Calculated properties

Formula	System	Functional	Remark	Result
intact Si-Si bond near the interface of SiO$_{2}$ atop strain-relaxed Si$_{0.5}$Ge$_{0.5}$(001)	0.7 Å into the Si0.5Ge0.5 from interface 2, total charge 0, reaction: Si-Si + H2 → Si-H + H-Si	HSE06 + transition-state theory with a kT/h prefactor	one path at one site in one model; not checked against measurements	common logarithm of the forward rate coefficient in s⁻¹, with zero-point correction, at 125 °C -13.1; common logarithm of the forward rate coefficient in s⁻¹, with zero-point correction, at 400 °C -2.2; log10 of the ZPE-corrected reverse rate constant in s⁻¹ at 125 °C -0.7; log10 of the ZPE-corrected reverse rate constant in s⁻¹ at 400 °C 5.1
Si DB backed by three C atoms near the interface of SiO$_{2}$ with the polar faces of 4H-SiC, interface model 3	0.6 Å into the 4H-SiC from interface 1, the Si face, (0001), of 4H-SiC against SiO2, total charge 0, reaction: Si-H → bare Si + H on a nearby anion	r²SCAN + transition-state theory with a kT/h prefactor	one path at one site in one model; the same calculation in HSE06 missed its lab check	common logarithm of the forward rate coefficient in s⁻¹, with zero-point correction, at 125 °C -27.8; common logarithm of the forward rate coefficient in s⁻¹, with zero-point correction, at 400 °C -11.0